formula; space group; system; theory; remark; electron band mass [mₑ]
monoclinic BiSbTe₃; C2/m; atomically thin sheet, 2 layers; PBE+D3(BJ); -; 0.09
monoclinic Hf₂ZrS₄Te₂; C2/m; atomically thin sheet, 2 layers; DFT-r2SCAN; -; 0.46
orthorhombic MgCdSTe; Pmm2; -; DFT-PBEsol; -; 0.16
monoclinic In₃GaTeSe₃; Cm; -; PBE+D3; doubtful: the gap is so narrow that the bands may be inverted; 0.07
monoclinic MgZnGe₂O₄; Pm; -; MS2; -; 0.39
rhombohedral Hf₂Ge₃SiN₈; R-3m; -; DFT-PBEsol; -; 0.67
rhombohedral AlGaIn₂O₆; R3; -; DFT-PBEsol; -; 0.23
orthorhombic CdMg₃Se₂Te₂; Cmm2; -; DFT-r2SCAN; -; 0.19
rhombohedral InAlO₃; R3c; -; DFT-PBEsol; -; 0.28
CsAuI2Cl; I4/mmm; -; DFT-PBEsol; -; 0.15
half-Heusler ScPdSb; -; -; PW91; doubtful: the gap is so narrow that the bands may be inverted; 0.84
ScInN2; P3m1; -; DFT-PBEsol; -; 0.20
monoclinic Sr₄Ca₄SnGe₃; Pm; -; vdW-DF-C09; -; 0.19
Sb2SeSTe; Pm; -; r2SCAN+D4; -; 0.44
LaOBiS₂; -; atomically thin sheet; DFT-PBE; -; 0.12
orthorhombic Bi₂SeS₂; Pnma; -; DFT-PBEsol; -; 0.30
tetragonal Na₂Zn₂SiSe; P4mm; -; DFT-PBEsol; doubtful: the gap is so narrow that the bands may be inverted; 0.12
Li6VPO8; Pm; -; r2SCAN+rVV10; doubtful; 7.73
trigonal MgCd₂Zn₃O₆; P31m; -; WC; -; 0.12
monoclinic Al₆PN₅; Cm; -; DFT-PBEsol; -; 0.35
monoclinic Mg₅ZnSi₂O₁₀; C2/m; -; DFT-PBE; -; 0.37
monoclinic Sc₄AlGaN₆; C2/m; -; DFT (LDA); -; 0.33
orthorhombic SnHf₂SiO₈; Pmmm; -; DFT-PBE; -; 0.38
monoclinic Sn₃S₅Se; Cm; atomically thin sheet, 2 layers; PBEsol+D3(BJ); doubtful; 0.36